DFT results

Crystal; Space group; Theory; Shear modulus [GPa]; Young's modulus [GPa]; Poisson ratio; Density [g/cm³]; Hydrostatic bulk modulus [GPa]; Universal anisotropy index
Zr2AsTe; P63/mmc; DFT (r2SCAN); 52.6; 135; 0.28; 7.03; 101; 0.68
Hg2CdTe2Se; Cmc21; r2SCAN+rVV10; 12.8; 35.2; 0.37; 7.20; 45.6; 0.35
RhIr5; P4/mmm, no. 123; DFT (r2SCAN); 227; 563; 0.24; 20.9; 363; 0.17
VCoIr2; P4/mmm, no. 123; DFT (r2SCAN); 175; 433; 0.24; 15.8; 278; 0.49
Li3Fe2(PO4)3; R-3; r2SCAN+U; 52.7; 135; 0.28; 3.07; 99.3; 0.21
Ca2ZnSnF8; P2/m, no. 10; DFT (r2SCAN); 22.7; 62.4; 0.37; 4.27; 81.9; 3.6
Mg2Rh5SiB2; P4/mbm, no. 127; DFT (r2SCAN); 107; 276; 0.29; 8.23; 218; 0.18
SrTb2O4; Pnma, no. 62; DFT (r2SCAN); 66.5; 168; 0.26; 7.53; 112; 0.25